DFT results

When Y3RuSn3Ge2 [P-62m, no. 189] (+1.5% uniaxial strain along [1-100], other dimensions held) is calculated with r2SCAN, the nearest-neighbor distance averaged over all atoms is 2.893 angstrom, the distance from yttrium to the closest atom in its first coordination shell is 3.054 angstrom and the longest center-to-vertex distance in the Y coordination polyhedron is 3.413 angstrom.
When LaPdAuSn2 [P4/nmm, no. 129] (+1.5% uniaxial strain along [110], other dimensions held) is calculated with r2SCAN, the nearest-neighbor distance averaged over all atoms is 2.831 angstrom, the distance from palladium to the closest atom in its first coordination shell is 2.599 angstrom and the longest center-to-vertex distance in the Pd coordination polyhedron is 2.686 angstrom.
When CsRbNiH4 [I-4m2, no. 119] (on the lattice of CsRbPdH4) is calculated with HSE06, the nearest-neighbor distance averaged over all atoms is 1.995 angstrom and the average of the 4 shortest interatomic distances from the Ni site is 1.542 angstrom.
We ran r2SCAN+rVV10 on Sb4Se3 [R-3m, no. 166] (on the lattice of Sb4S3) and found that its nearest-neighbor distance averaged over all atoms is 2.825 angstrom and its d_avg (Se site to first-shell neighbours) is 2.870 angstrom.